First-principles data

Cd<sub>Al</sub> in Al<sub>2</sub>B<sub>5</sub>N<sub>7</sub> (space group Cm, #8) (1 in 6) was studied in DD-r²SCANH, where its computed largest gap near E<sub>F</sub> equals 2.699 eV, its computed E<sub>gap</sub> (HOMO-LUMO) equals 1.502 eV, its total spin magnetic moment of the cell equals 1 μ_B and its largest local magnetic moment (spin contribution) equals 0.226 μ_B.

A neutral Zn vacancy (next to 4 Sc, 3 Zn and 4 Zr) in Sc2Zr3Zn2 (space group R3m) (28-atom cell) was studied in DFT (PBEsol), where its DOS within ~0.4 eV of E<sub>F</sub> equals 0.844 states/eV per atom.

Within MACE-MPA-0 (machine-learned potential), the (11-20) surface plane of cesium erbium sulfide (CsErS<sub>2</sub>) (space group R-3m, #166) (4.0 Å film) is found to have an E<sub>surf</sub> of 0.31 J/m^2.

Within HSE06 hybrid DFT, Cu substituting for Ir (next to 4 Ir and 8 Ta) in Ta3WIr4 (space group Pmmm) (1 in 16) is found to have a DOS within ~0.4 eV of E<sub>F</sub> of 0.460 states/eV per atom.